DFT results

* clean TiN(100), reaction Ru(tmm)(CO)3 → Ru(tmm)(CO)2* + CO* (Ru(tmm)(CO)3 = tricarbonyl(trimethylenemethane)ruthenium) at a full inhibitor layer of imidazole (bound by imidazole → C3H3N2* + ½ H2; 3.9 per nm²), less one molecule per cell,, lateral cell area: 1.78 nm²: rev-vdW-DF2//r2SCAN+rVV10 (remark: not checked against measurements; the inhibitors move aside, over an unknown barrier) reaction energy from the separated reactants to the adsorbed products -0.76 eV
* non-crystalline HfO₂ with 6.7 surface OH groups per square nanometer, reaction O-H* + LaCp3 → O-La(C5H5)2* + CpH (LaCp3 = tris(cyclopentadienyl)lanthanum), lateral cell area: 1.19 nm²: rev-vdW-DF2//r2SCAN+rVV10 (remark: not checked against measurements; one patch of a glass that a learned potential made) reaction energy from the separated reactants to the adsorbed products -1.54 eV, reaction energy from the separated reactants to the separated products -1.11 eV, desorption energy of the gaseous by-product 0.43 eV
* clean (0001) surface of ruthenium, reaction SiH2(NEt2)2 → C8H21N2Si* + H* (by C-H scission; SiH2(NEt2)2 = bis(diethylamino)silane) at a full inhibitor layer of butanethiol (bound by BuSH → C4H9S* + ½ H2; 5.7 per nm²), less one molecule per cell,, lateral cell area: 1.57 nm²: r2SCAN+rVV10 (remark: not checked against measurements) reaction energy from the separated reactants to the adsorbed products -0.02 eV
* non-crystalline SiO₂ with 4.1 surface OH groups per square nanometer, reaction O-H* + RuO4 → O-RuO3(OH)* at a full inhibitor layer of (dimethylamino)dimethyl(octyl)silane (bound by SiMe2(nOct)(NMe2) + H* → SiC10H23* + C2H7N; 2.8 per nm²), lateral cell area: 1.45 nm²: optB88-vdW//r2SCAN+rVV10 (remark: not checked against measurements; one patch of a glass that a learned potential made; the slab has a lower form) reaction energy from the separated reactants to the adsorbed products 1.18 eV
* clean (110) surface of tungsten, reaction Mo(cht)(CO)3 → C10H7MoO3* + H* (by C-H scission; Mo(cht)(CO)3 = tricarbonyl(cycloheptatriene)molybdenum) at a full inhibitor layer of ethanol (bound by EtOH → C2H5O* + ½ H2; 6.7 per nm²), lateral cell area: 1.48 nm²: rev-vdW-DF2//r2SCAN+rVV10 (remark: not checked against measurements; a product has no bond to the surface, and might desorb; the inhibitors move aside, over an unknown barrier) reaction energy from the separated reactants to the adsorbed products 0.56 eV